r²SCAN+rVV10 predicts that a rearranged form of amorphous Al2O3 with OH, after replacing 3.6 OH per nm² by Cl (1.11 nm² cell) (remark: a rebuilt layer, which a real surface needn't reach; one patch of a glass that a learned potential made) has a surface-modification-induced change in vacuum level relative to the electrostatic potential at the slab center of 2.54 eV.
r²SCAN+rVV10 predicts that the etch step *GaF2 + *N + HF(g) + H2O(g) → *GaF2-F + *N-H + H2O(g), where F is shared with Ga (HF splitting its H-F bond over GaF2 and N, with H2O as the proton's relay) on GaN(0001), with three F for every four top Ga atoms (1.05 nm² cell) (remark: other bonds change too; the polar slab has an unscreened field) has a zero-point energy correction to the reaction energy, from separated reactants to separated products of 0.13 eV.